Computed values

According to HSE06, the gallium-vacancy pair ($\mathrm{Ga_{Si}}$–$\mathrm{V_{C}}$) in 4H-silicon carbide (4H polytype, charge 0, spin 1/2, on the hexagonal site of Si and the quasi-cubic site of C, about Cs symmetry, nucleus: C with 4 Si at 1.87 to 1.89 Å, 4.88 Å from the atom with the most spin, mean of 2 alike) has a principal ¹³C hyperfine coupling constant of smallest magnitude of 21.4 MHz, an intermediate-magnitude principal value of the ¹³C hyperfine tensor of 21.9 MHz, a largest-magnitude principal component of the carbon-13 HFC tensor of 30.3 MHz and a core contribution to A$_{iso}$(¹³C) of -2.44 MHz.